Simulation summary

Within PBE0-D3(BJ)//ωB97X-D3(BJ), the gas-phase ion-pair formation e⁻ + PH2(OiPr) → PH2⁻ + OiPr⁺ (rearranged) + e⁻ (remark: not checked against measurements) is found to have a thermochemical threshold at 0 K of 7.73 eV. Within ωB97M-V//ωB97X-D3(BJ), OH⁻ formation from TiCl₂(OH)₂ by gas-phase DEA with loss of neutral TiCl₂(OH) (remark: not checked against measurements) is found to have a thermochemical threshold at 0 K of 2.50 eV. Within ωB97M-V//ωB97X-D3(BJ), the gas-phase ion-pair formation e⁻ + Te(tBu)F → Te(tBu)⁺ + F⁻ + e⁻ (remark: not checked against measurements) is found to have a thermochemical threshold at 0 K of 8.25 eV. the gas-phase dissociative ionization e⁻ + GeH2Me2 → GeH2Me + CH3⁺ + 2 e⁻ was studied in r2SCAN-D4//ωB97X-D3(BJ) (remark: not checked against measurements), where its thermochemical threshold at 0 K equals 13.26 eV. Within B2GP-PLYP-D3(BJ)//ωB97X-D3(BJ), the reaction BH₂(NH₃)(g) + e⁻ → BH₂⁺(g) + NH₃(g) + 2e⁻ (remark: not checked against measurements) is found to have a thermochemical threshold at 0 K of 9.44 eV. Within B2GP-PLYP-D3(BJ)//ωB97X-D3(BJ), the gas-phase ion-pair formation e⁻ + MoOCl(OiPr) → MoO(OiPr)⁺ + Cl⁻ + e⁻ (remark: not checked against measurements) is found to have a thermochemical threshold at 0 K of 8.26 eV. the electron-induced dipolar dissociation of gaseous SiHFCl into H⁻ and SiFCl⁺ was studied in B2GP-PLYP-D3(BJ)//ωB97X-D3(BJ) (remark: not checked against measurements), where its thermochemical threshold at 0 K equals 11.36 eV. Within CCSD(T)//ωB97X-D3(BJ), the gas-phase dissociative electron attachment e⁻ + H2NCH2CH2NH2 → NH2CH2CH2 + NH2⁻ (parent molecule: ethylenediamine) (remark: not checked against measurements) is found to have a thermochemical threshold at 0 K of 2.91 eV. the Ti⁺ + Cl⁻ ion-pair channel in gas-phase electron–TiCl collisions was studied in CCSD(T)//ωB97X-D3(BJ) (remark: not checked against measurements), where its thermochemical threshold at 0 K equals 7.79 eV. the gas-phase dissociative electron attachment e⁻ + GeH3Ph → GeH3⁻ + Ph was studied in B2GP-PLYP-D3(BJ)//ωB97X-D3(BJ) (remark: not checked against measurements), where its thermochemical threshold at 0 K equals 2.28 eV. the gas-phase dissociative electron attachment e⁻ + InCl2(OMe) → InCl(OMe) + Cl⁻ was studied in CCSD(T)//ωB97X-D3(BJ) (remark: not checked against measurements), where its thermochemical threshold at 0 K equals 0.20 eV. Within ωB97M-V//ωB97X-D3(BJ), RuCl₂⁺ formation from gas-phase RuHCl₂ (e⁻ + RuHCl₂ → RuCl₂⁺ + H + 2e⁻) (remark: not checked against measurements) is found to have a thermochemical threshold at 0 K of 12.02 eV. Within ωB97M-V//ωB97X-D3(BJ), the gas-phase dissociative electron attachment e⁻ + SnMe2(SiH3) → SnMe2⁻ + SiH3 (remark: not checked against measurements) is found to have a thermochemical threshold at 0 K of 0.94 eV. Within ωB97M-V//ωB97X-D3(BJ), the gas-phase ion-pair formation e⁻ + Si(NH2) → Si⁺ + NH2⁻ + e⁻ (remark: not checked against measurements) is found to have a thermochemical threshold at 0 K of 11.66 eV. Within B2GP-PLYP-D3(BJ)//ωB97X-D3(BJ), the gas-phase dissociative electron attachment e⁻ + TiCl3(NEt2) → TiCl3 + NEt2⁻ (remark: not checked against measurements) is found to have a thermochemical threshold at 0 K of 2.77 eV. the gas-phase dissociative ionization e⁻ + TaMeCl2 → TaMeCl + Cl⁺ + 2 e⁻ was studied in B2GP-PLYP-D3(BJ)//ωB97X-D3(BJ) (remark: not checked against measurements; a ground state's spin is unsure), where its thermochemical threshold at 0 K equals 18.05 eV. Within PBE0-D3(BJ)//ωB97X-D3(BJ), dissociative electron attachment to gas-phase MnO₃ yielding MnO₂⁻ + O (remark: not checked against measurements; the double hybrid and the other functionals disagree) is found to have a thermochemical threshold at 0 K of 1.06 eV. the gas-phase dissociative ionization e⁻ + HfCl3(Me-amd) → HfCl3 + Me-amd⁺ (rearranged) + 2 e⁻ (Me-amd: N,N'-dimethylacetamidinato) was studied in r2SCAN-D4//ωB97X-D3(BJ) (remark: not checked against measurements), where its thermochemical threshold at 0 K equals 13.20 eV. the gas-phase dissociative ionization e⁻ + Hdmpd → CH3C(CH)CH3⁺ (rearranged) + CH3CCH2 + 2 e⁻ (parent molecule: 2,4-dimethyl-1,3-pentadiene) was studied in CCSD(T)//ωB97X-D3(BJ), where its thermochemical threshold at 0 K equals 11.91 eV. the gas-phase dissociative ionization e⁻ + Hf(NMe2)(OH) → Hf(OH)⁺ + NMe2 + 2 e⁻ was studied in CCSD(T)//ωB97X-D3(BJ) (remark: not checked against measurements), where its thermochemical threshold at 0 K equals 10.48 eV. Within r2SCAN-D4//ωB97X-D3(BJ), dissociative electron attachment to gas-phase WO₂S yielding WOS⁻ + O (remark: not checked against measurements) is found to have a thermochemical threshold at 0 K of 4.36 eV. Within B2GP-PLYP-D3(BJ)//ωB97X-D3(BJ), dissociative electron attachment to gas-phase CH₂ClI yielding CH₂I⁻ + Cl (remark: not checked against measurements) is found to have a thermochemical threshold at 0 K of 2.26 eV. Within CCSD(T)//ωB97X-D3(BJ), the gas-phase dissociative electron attachment e⁻ + GaEt3 → GaEt2⁻ + C2H5 (remark: not checked against measurements) is found to have a thermochemical threshold at 0 K of 1.94 eV. the gas-phase dissociative ionization e⁻ + Se(OH)(OMe) → Se(OMe) + OH⁺ + 2 e⁻ was studied in r2SCAN-D4//ωB97X-D3(BJ) (remark: not checked against measurements), where its thermochemical threshold at 0 K equals 15.77 eV.